Calculated properties

BaAg4Zn4 (101) surface (space group I4/m, tetragonal), 8.1-Å-thick slab by r2SCAN+SOC (remark: doubtful: it includes the strain energy of another functional's geometry) → surface energy per unit area 0.85 J/m2
ZnCdHg3STe4 (space group Cm, monoclinic) by Stillinger-Weber (force field) → bulk modulus B 48 GPa
W2Ir9Ni (space group P4/mmm, tetragonal), neutral V_W, 48-atom supercell, referenced to the pure elements by PET-OMat-S (machine-learned potential) → E_form 3.05 eV
Y2ZrO5 (space group C2/c, monoclinic), N_O (site 3 of 3), substituted fraction x = 1/20 by PBEsol → substitution energy 5.40 eV
MgCd2Hg2Te5 (space group Cm) by r2SCAN → length of lattice vector a 15.34 angstrom, b-axis lattice constant 4.639 angstrom, c-axis length 11.33 angstrom
Hf2FeCu (110) surface (space group Fm-3m, cubic), 4.5-Å-thick slab by PBEsol → surface energy per unit area 1.83 J/m2
RbCuH2 (space group Fd-3m, cubic) by r2SCAN → Debye temperature ΘD from the average sound velocity 330.3 K
In4AsP3S8Se8 (space group C2, monoclinic) by r2SCAN → average nearest-neighbor distance around P (CN = 4) 2.128 angstrom, average nearest-neighbor distance around As (CN = 4) 2.253 angstrom
TaSn3S2Se6 (space group P3m1), neutral S-on-Se antisite (site 5 of 6), 36-atom cell by r2SCAN → electronic DOS in a window of about ±0.4 eV centered on the Fermi energy 0.207 states/eV per atom
Na2BaSiSe4 (100) surface (space group I-42m, tetragonal), 3.7-Å-thick slab by PET-OMat-S+D3(BJ) (machine-learned potential) → surface energy per unit area 0.47 J/m2
A15 W3Si (space group Pm-3n, cubic), Zn_Si, substituted fraction x = 1/8 by HSE06 → substitution energy 0.78 eV
Mg4In3 (space group P63/m), Si substituting for In, 5.56% Si by r2SCAN+SOC → electronic DOS in a window of about ±0.4 eV centered on the Fermi energy 0.387 states/eV per atom
Pb4CdS3Se2 (100) surface (space group I4mm, tetragonal), 8.4-Å-thick slab by HSE06 → valence band maximum below the vacuum level 5.08 eV
Ga3Al2P5 (space group Imm2, orthorhombic) by MACE-MPA-0 (machine-learned potential) → atomic volume 20.8 Å³ per atom
Y2HoCs3Se6 (space group C2/m, monoclinic) by r2SCAN (remark: doubtful: it includes the strain energy of another functional's geometry) → enthalpy of formation -2.04 eV atom⁻¹
Ba4Te2PS7 (space group P1, triclinic), closely spaced impurity pair by r2SCAN (remark: doubtful: the reference from which the result counts may be unsound) → pairwise interaction energy ΔE_int (positive = repulsive) -3.906 eV
OsTlO3 (space group R-3, rhombohedral) by r2SCAN → enthalpy of formation -0.96 eV atom⁻¹
divanadium phosphide (space group Pnma, orthorhombic), Nb_V (13-fold site), 12.5% Nb substitution by r2SCAN-L → electronic DOS in a window of about ±0.4 eV centered on the Fermi energy 0.782 states/eV per atom
SrPt2B (space group P3_212, trigonal), Cl_B, substituted fraction x = 1/9 by PBEsol → electronic DOS in a window of about ±0.4 eV centered on the Fermi energy 0.320 states/eV per atom
BaSeAs2O8 (space group C2/m, monoclinic) by sX-LDA → electron band mass 0.63 m_e
CuAgZnSnS4 (space group P2_1, monoclinic) by r2SCAN+SOC → enthalpy of formation -0.50 eV atom⁻¹
Nb3Au2 (space group I4/mmm, tetragonal), Sn_Au, substituted fraction x = 1/10 by r2SCAN → substitution energy 0.44 eV
Ta12Ag2Ir13 (space group C2, monoclinic), widely separated impurity pair by r2SCAN+SOC → electronic DOS in a window of about ±0.4 eV centered on the Fermi energy 0.553 states/eV per atom
defect chalcopyrite HgAl2S4, neutral V_Al (site 1 of 2), 35-atom supercell by GAM → calculated widest gap in the density of states around EF 1.489 eV, calculated energy separation between the highest filled and lowest empty states 0.000 eV